DFT results

Compound, Space group, System, Functional, Theoretical minimum direct band gap [eV]
Mg2PN3, Cmc2_1, ε_biax = -2.4% in the (100) plane, mBEEF, 5.333